Computed values

Al2NP (space group P-4m2) by PBE+D3(BJ) (remark: doubtful: it includes the strain energy of another functional's geometry) => E_f -0.8 eV per atom
CaPt5 (space group P6/mmm) by GGA-PBE => E_f -0.5 eV per atom
rock-salt TaC (space group Fm-3m) by RPBE => E_f -0.7 eV per atom [experiment: formation enthalpy = -142 kJ/mol (298 K)]
BiOF (space group R-3m) by GGA-PBEsol => E_f -1.9 eV per atom
In3Li5O4 (space group Pm) by GGA-PBE => E_f -1.2 eV per atom
CuScAsCl (space group R3m) by r²SCAN+D3(BJ) (remark: doubtful: it includes the strain energy of another functional's geometry) => E_f -0.8 eV per atom
ZrGeSi2O8 (space group P2/m) by GGA-PBE => E_f -2.4 eV per atom
BaNi5Sb3 (space group Cmcm) by GGA-PBE => E_f -0.4 eV per atom
Cu2CdZnO4 (space group P4/mmm) by r²SCAN => E_f -0.9 eV per atom
MoAlN (space group P4/nmm) by PET-MAD-S 1.6 (machine-learned potential) => E_f -0.3 eV per atom
LiMo2O4 (space group Fd-3m) by GGA-PBE (remark: doubtful: it includes the strain energy of another functional's geometry) => E_f -1.8 eV per atom
Na4MnSiF12 (space group R-3m) by optB86b-vdW (remark: doubtful: it includes the strain energy of another functional's geometry) => E_f -2.9 eV per atom
Cd2PCl (space group P4mm) by r²SCAN (remark: doubtful: it includes the strain energy of another functional's geometry) => E_f -0.4 eV per atom
PbZn2S2Se (space group P3m1) by GGA-PBE => E_f -0.6 eV per atom
Ru3NiPt2Al6 (space group Cmmm) by DFT-LDA (remark: doubtful: it includes the strain energy of another functional's geometry) => E_f -0.8 eV per atom
CsScNb2O7 (space group P4/mmm) by GGA-PBEsol => E_f -2.6 eV per atom
A15 Nb3Ga (space group Pm-3n) by GGA-PBE (remark: doubtful: it includes the strain energy of another functional's geometry) => E_f -0.2 eV per atom
In2ScAlO6 (space group P-6m2) by DFT-LDA => E_f -2.8 eV per atom
CrRuCN (space group R3m) by SevenNet-0 (machine-learned potential) (remark: doubtful: it relaxed to a cell whose proportions differ from the given one's by over 8%) => E_f 0.1 eV per atom
VTaC2 (space group R-3m) by optB88-vdW (remark: doubtful: it includes the strain energy of another functional's geometry) => E_f -0.6 eV per atom
CaZrP2 (space group R-3m) by MACE-MPA-0 (machine-learned potential) => E_f -1.3 eV per atom
HfSnO4 (space group P-4m2) by GGA-PBE (remark: doubtful: it includes the strain energy of another functional's geometry) => E_f -2.4 eV per atom
ordered Sn0.75Si0.25O2 (space group Pmmm), Pmmm configuration, 0% heteroatomic pairs by MACE-MPA-0+D3(BJ) (machine-learned potential) => E_f -2.0 eV per atom
Ti3SiGe4 (space group P-43m) by GGA-PBE (remark: doubtful: it includes the strain energy of another functional's geometry) => E_f 0.4 eV per atom